hybrid DFT (HSE06) predicts that Na2LiRhH6 in P-3m1 has a calculated widest gap near the Fermi level of 3.948 eV and a calculated gap between filled and empty levels of 3.948 eV.